{"compound": "a-SiO2 terminated by OH at an areal density of 4.1 nm⁻²", "system": "band of the Si-O stretch of OH bonded to Si (the 2nd highest in wavenumber of 3 such; 2 modes per cell) at the reacting site before the step O-H* + O-SiMe2(NMe2)* → (O)2SiMe2* + HNMe2 (earlier: SiMe2(NMe2)2 binds at O-H and loses NMe2 as HNMe2), simulation cell of 1.5 nm²", "method": "DFT-PBEsol", "remark": "one small patch, and a learned potential made the glass", "average length of the stretching bonds [Å]": 1.606}